Calculated properties

subsurface fluorine occupying an interstitial position in Si-terminated PtSi(011) (b < a < c setting, least strongly bound F of an adlayer of 5.1 nm⁻² (4/cell), others kept on the surface, lowest-energy subsurface site ≤ 2.37 Å deep) was studied in rev-vdW-DF2, where its perpendicular height of fluorine measured from the outermost atoms of the clean surface equals -2.54 Å, its nearest F–Si separation equals 1.69 Å, its d(F–F) to the nearest other atom of the adlayer equals 4.75 Å and its atoms-in-molecules (AIM) charge of fluorine equals -0.88 e.

Within rev-vdW-DF2, the transition state for diffusion of F into the Al-terminated θ-CuAl2(001) surface (F coverage 1.4 atoms/nm², between the most stable subsurface sites at depths of up to 2.15 Å and 2.15–5 Å) is found to have a perpendicular height of fluorine measured from the outermost atoms of the clean surface of -3.03 Å, a nearest F–Al separation of 1.91 Å and an atoms-in-molecules (AIM) charge of fluorine of -1.08 e.

Within rev-vdW-DF2, the atomic F adsorbate on the RuAl (110) facet terminated by both Al and Ru (most favorable site of the most weakly adsorbed atom at a surface coverage of 10.5 F atoms per nm² (8 per supercell), the rest left on the surface) (remark: metastable, as a structure with a displaced host atom lies over 1 eV lower) is found to have a perpendicular height of fluorine measured from the outermost atoms of the clean surface of 1.46 Å, a nearest F–Al separation of 1.86 Å, a d(F–F) to the nearest other atom of the adlayer of 2.56 Å and an atoms-in-molecules (AIM) charge of fluorine of -0.86 e.

interstitial F in the subsurface of Al/Ni-terminated NiAl(110) (least tightly bound of 4 adsorbed F per cell (5.7 per nm²), incorporated at its most favorable site up to 2.15 Å into the slab, with the others kept on the surface) was studied in rev-vdW-DF2, where its perpendicular height of fluorine measured from the outermost atoms of the clean surface equals -0.31 Å, its nearest F–Al separation equals 1.91 Å, its nearest F–Ni separation equals 2.09 Å, its F-to-nearest-F distance equals 2.25 Å, its d(F–F) to the nearest other atom of the adlayer equals 2.25 Å and its atoms-in-molecules (AIM) charge of fluorine equals -0.95 e.

F adatoms on the ferromagnetic Ni(111) face (most favorable site of the most weakly adsorbed atom at a surface coverage of 10.5 F atoms per nm² (5 per supercell), the rest left on the surface) was studied in rev-vdW-DF2, where its perpendicular height of fluorine measured from the outermost atoms of the clean surface equals 1.44 Å, its nearest F–Ni separation equals 1.99 Å, its d(F–F) to the nearest other atom of the adlayer equals 2.65 Å, its atoms-in-molecules (AIM) charge of fluorine equals -0.60 e and its change in the total magnetic moment of the slab equals 2.0 μ_B.

subsurface interstitial F under the Co/Si-terminated CoSi2(110) surface (the most weakly bound atom of an adsorbed layer of 9.9 F atoms/nm² (8 per cell), with the others left on the surface, most stable site 2.15 to 4.3 Å deep) was studied in rev-vdW-DF2 (remark: the layer reconstructs the surface, and other reconstructions may be lower; a host atom moved far off its site), where its perpendicular height of fluorine measured from the outermost atoms of the clean surface equals -2.79 Å, its nearest F–Si separation equals 1.85 Å, its nearest F–Co separation equals 2.05 Å, its d(F–F) to the nearest other atom of the adlayer equals 5.06 Å and its atoms-in-molecules (AIM) charge of fluorine equals -0.95 e.